{"formula": "CuB2S4O16", "sg": "P-1, triclinic", "xc": "r²SCAN", "site-projected magnetic moment of Cu [μ_B]": 0.75}